First-principles data

When Mn at the Σ7 (321)[-111] symmetric tilt grain boundary in bcc Mo (1.08 solute atoms per nm²) is calculated with RPBE (remark: the same calculation in r2SCAN missed its lab check), the minimum segregation energy over all sites, relative to the most stable bulk Mo site (negative if bound) is -0.63 eV.